## wurtzite aluminum nitride, hafnium–germanium defect pair (Hf_Al–Ge_Al), charge +1, spin 1/2, about C1 symmetry, nucleus: N with 2 Al at 1.87 to 1.88 Å, 1 Ge at 1.94 Å and 1 Hf at 2.05 Å, 1.94 Å from the atom with the most spin
DD-PBE0 on HSE06 geometries results
remark: this charge is never the stable one; the sign means little, as η is near 1
quadrupole coupling eQVzz/h of ¹⁴N: 1.72 MHz